Ni2Nb [Immm] by LDA+SOC => density of states within about 0.2 eV of the Fermi level 0.736 states/eV per atom, mean Fermi velocity 3.586 10⁵ m/s
MoVHf6Si4 [C2/m] by optB88-vdW (remark: doubtful: it includes the strain energy of another functional's geometry) => energy of formation -0.4 eV/atom
BeBaGeO4 [Cm] by DFT (PBEsol) => energy of formation -2.5 eV/atom
SbO2At [Cmcm] by DFT (PBEsol) => density of states within about 0.2 eV of the Fermi level 0.504 states/eV per atom
ZnCaAsCl [R-3m] by PET-OMAD-S+D3(BJ) (machine-learned potential) => volume 22 Å³/atom
Ga2SeTe2 [R-3m] by optB88-vdW => energy of formation -0.3 eV/atom
BaSn2Te3 [C2/c] by hybrid DFT (HSE06) => calculated band gap 1.4 eV
GaY4PS2 [P2/m] by PET-OMat-S (machine-learned potential) => lowest optical phonon at the zone centre (negative if imaginary) 96.07 cm⁻¹